{"formula": "CsGeF3", "sg": "P2_1/m", "xc": "r2SCAN", "mean nearest-neighbour (NN) distance of cesium for a coordination number of 8 [Å]": 3.152}